Calculated properties

With DFT-PBEsol, we obtain for the band of the antisymmetric Mo-O stretch of O bonded to Mo (one mode per cell) at the reacting site before the step O-H* + O-MoO2Cl* → (O)2MoO2* + HCl (earlier: MoO2Cl2 binds at O-H and loses Cl as HCl) on Si(100)-2×1 saturated with one OH and one H per dimer (OH groups aligned on one side of the row) (1.2 nm² cell) (remark: not checked against measurements; another conformer than in r2SCAN+rVV10) an IR intensity per cell with the field normal to the surface of 21 km/mol. Calculations on one Ar atom in LaAlO₃ with an amorphous structure (at one cell's bottleneck, in a ring of 1 Al, 3 La and 4 O atoms, centred 1.14 Å from the nearest atom of the undisturbed glass, closest contact Ar to O 2.52 Å) with PBE0-D3(BJ) on r2SCAN+rVV10 geometries (remark: not checked against measurements; a learned potential made the glass; bonds of the glass change) yield an activation energy for permeation, from the gas phase to the top of the easiest path through the glass of 3.53 eV and a bottleneck energy of the easiest diffusion path through the glass, relative to the most stable site of 2.44 eV. Calculations on silicon at the aluminum position in alpha-alumina (space group R3̄c, #167) (net spin 1 μB at charge -2 and 0 μB at charge -3) with DFT-HSE06 (remark: one vibration describes it poorly; such values missed their lab check) yield a mean number of phonons emitted (Huang–Rhys factor) on relaxing in charge state -2 from the charge -3 geometry of 57, an effective vibrational quantum ħΩ at charge -2 along the generalized coordinate Q between charge states -2 and -3 of 42 meV, a mean number of phonons emitted (Huang–Rhys factor) on relaxing in charge state -3 from the charge -2 geometry of 36, an effective vibrational quantum ħΩ at charge -3 along the generalized coordinate Q between charge states -2 and -3 of 38 meV and an emission linewidth at 0 K for hole capture by the -3 charge state of 0.61 eV. With binary-encounter-Bethe (BEB) theory on G0W0 levels//ωB97X-D3(BJ), we obtain for gaseous MoOCl(OH) (name: chloro(hydroxo)oxomolybdenum) (remark: not checked against measurements) a k_iz (Maxwellian, T_e = 2 eV) of 2.8e-16 m³/s, a k_iz (Maxwellian, T_e = 3 eV) of 2.3e-15 m³/s, a k_iz (Maxwellian, T_e = 5 eV) of 1.5e-14 m³/s and a k_iz (Maxwellian, T_e = 10 eV) of 8.1e-14 m³/s. With HSE06 on r2SCAN geometries, we obtain for a Zn atom (neighbours O at 1.89, 1.92, 2.04 and 2.06 Å; nearest metal Zn at 2.51 Å; 1.93 Å from the defect) at an O vacancy (charge +2; the missing O was bonded to 1 Ga and 2 Zn; nearest metals Zn at 1.9 Å, Ga at 2.2 Å, Zn at 2.6 Å, Ga at 3.2 Å and Ga at 3.9 Å) in amorphous oxide of Ga and Zn in the atomic ratio 1:2 (remark: such values missed their lab check; a learned potential made the glass; includes a lasting rearrangement of the glass) a ⁶⁷Zn quadrupolar coupling constant C_Q of -27.0 MHz and an EFG asymmetry parameter η of 0.50. With r2SCAN+rVV10, we obtain for zb-AlN:Mg,Ge with Mg on 12.5% and Ge on 12.5% of cation sites (stress-free, one quasi-random Al36Mg6Ge6N48 cell) a volume/cation of 21.44 Å3. Calculations on an O atom (bonded to 3 Ga and 1 Zn at 1.87 to 2.06 Å) in amorphous oxide of Ga and Zn in the atomic ratio 5:1 (defect-free, quenched sample 5) with HSE06 on r2SCAN geometries (remark: such values missed their lab check; a learned potential made the glass) yield a ¹⁷O quadrupolar coupling constant C_Q of -2.74 MHz. With HSE06 on r2SCAN geometries, we obtain for an In atom (neighbours O at 2.16, 2.18, 2.20, 2.20, 2.22 and 2.30 Å; nearest metal In at 3.18 Å; 5.02 Å from the defect) at an O vacancy with one H 3.6 Å away (charge 0; as H on metal; the missing O was bonded to 3 In and 1 Ga; the metals nearest to the vacant site are Zn at 1.7 Å, Ga at 1.8 Å, In at 2.5 Å, Zn at 2.9 Å and Zn at 3.5 Å) in amorphous indium gallium zinc oxide with an atomic ratio of In:Ga:Zn = 3:1:2 (remark: not checked against measurements; a learned potential made the glass; this method's Ga and In couplings were 30 to 70% too small in two measured radicals; the isotropic part lacks core polarization; this form is never the stable one in HSE06) an a_iso(¹¹⁵In) of 161 MHz, a principal ¹¹⁵In hyperfine coupling constant of least magnitude of 156 MHz, an intermediate-magnitude principal value of the ¹¹⁵In hyperfine tensor of 156 MHz and an A_max(¹¹⁵In) (hyperfine principal value of largest magnitude) of 171 MHz. Calculations on HF₂⁻ attack on a MoO₂(OH)-OMoO₂OH cluster representing MoO₃ with Mo–O bond rupture in aqueous medium (3 further explicit waters, etchant at 1 mol/L, a path on which the metal first binds the new group) with r2SCAN-D4/SMD//B3LYP-D4 (remark: this method missed its lab check; includes the metal's uptake of water; the metal may hold too few waters; forms with a further bridge, which can be much lower, were left out) yield a Gibbs free energy of the product complex relative to the separated reactants at 25 °C of -51.0 kJ mol⁻¹. With DFT-r2SCAN, we obtain for an O atom (neighbours Ga at 1.81 Å (which has 4 O), Ga at 1.92 Å (5 O), In at 2.22 Å (5 O); 3.31 Å from the defect) at an O vacancy holding one H (charge -1; as H on metal; the missing O was bonded to 3 In and 1 Ga; nearest metals Ga at 1.5 Å, In at 2.4 Å, In at 2.4 Å, In at 2.5 Å and Ga at 3.6 Å) in amorphous In-Ga oxide (In:Ga = 1:1) (remark: such values missed their lab check; a learned potential made the glass; it may ionize in a larger cell; metals trap two of the electrons, and in HSE06 such forms are almost never as stable as charge +1; the sign means little, as η is near 1) a ¹⁷O quadrupolar coupling constant C_Q of -5.37 MHz and an EFG asymmetry parameter η of 0.99. Calculations on the aqueous equilibrium [WO2(C2H4NO2)(C2H5NO2)(OH)] ⇌ [WO3(C2H4NO2)(C2H5NO2)]⁻ + H⁺ (ligand, in any protonation state: glycinate) with ωB97M-V/SMD//B3LYP-D4 with 12 explicit outer waters (remark: this method missed its lab check; the method's mean absolute error on like measurements is 1.6 log units) yield a negative base-10 logarithm of the acid dissociation constant at 25 °C of 0.2 and a Δ_rG⦵(25 °C) of 1.2 kJ mol⁻¹. With rev-vdW-DF2//r2SCAN+rVV10, we obtain for the etch step (*Ge)2GeF2 + HF(g) + HF(g) → (*Ge)GeF3 + *GeH + HF(g) (HF breaking the Ge-Ge back bond, with a second HF as the proton's relay; once the site has reacted with 1 HF) on Ge(111) with a monolayer of H (one on each outermost Ge atom) (1.25 nm² cell) (remark: r2SCAN+rVV10 missed its lab check on barriers; a lower path may exist) an activation energy from the adsorbed state of 2.30 eV, a transition state energy E_TS referenced to the free reactants of 1.40 eV and an energy barrier for the back reaction from the adsorbed product complex of 1.70 eV. With PBEsol ΔSCF on r2SCAN+rVV10 geometries, we obtain for an Al atom (bonded to O and 2 C, and to O of the surface) of intact adsorbed AlMe2(OiPr) on β-Si3N4(0001) with 6.0 OH and 6.0 NH per nm² (coverage 0.67 per nm²) (remark: its lab check passed, but had no case like this; the surface is metastable, as it has a lower form; its calibration, in a metal, may not carry over) a BE(Al 2p3/2) relative to E_vac of the surface prior to adsorption (single-line experimental calibration) of 78.48 eV. Calculations on polar orthorhombic (Pca21) ZrO2 with Sr on 6.25% of the cation sites and compensating vacancies on 3.12% of the O sites ((111) film at 0% biaxial strain, one quasi-random Zr30Sr2O62 cell, uniform polarization reversal with oxygen crossing the cation planes, through Pbcm) with DFT-PBEsol (remark: not checked against measurements) yield a polarization switching barrier of 122.0 meV per formula unit, a ΔE between final and initial polarization states, E_final − E_initial, with dopants kept on their original sites of 0.1 meV per formula unit and a ½ΔP on switching, c-axis component of 62.5 μC cm⁻². With DD-r2SCAN + one-dimensional multiphonon theory with HSE06 coupling, we obtain for a silicon monovacancy paired with oxygen in an interstitial position in 4H-silicon carbide (space group P6₃mc, #186) (on the quasi-cubic site of Si, net spin 1 μB at charge -1 and 0 μB at charge -2, in a metastable form at charge -1) (remark: the same atoms are lower as another defect; such values missed their lab check badly, and real capture can be far faster) an electron capture cross-section σ_n at 300 K via direct multiphonon emission, defect charge q = -1 before capture of 2.1e-17 cm². Calculations on a Cl atom (in Cl3OW; bonded to W, and to 3 Mo of the surface) of reacted WOCl4 (split into Cl3OW (on Mo) and Cl (on Mo)) on bare Mo(110) slab (coverage 0.89 per nm²) with PBEsol ΔSCF on r2SCAN+rVV10 geometries (remark: its lab check passed, but had no case like this; other products may be lower) yield a BE(Cl 2p3/2) relative to the Fermi edge with single-line experimental calibration of 199.69 eV.